{"formula": "trigonal ordered WS0.5Se1.5", "sg": "P3m1, #156", "case": "uniaxial strain ε = -0.75% along [1-100]", "xc": "rVV10", "energy relative to the unstrained cell [meV/atom]": 0.749, "uniaxial stress, positive in tension [GPa]": -1.376}
{"formula": "rhombohedral ordered PbS0.5Se0.5", "sg": "R-3m, #166", "case": "(11-20) plane strained biaxially by +3%", "xc": "PBEsol", "energy relative to the unstrained cell [meV/atom]": 15.28, "mean in-plane stress, positive in tension [GPa]": 2.832}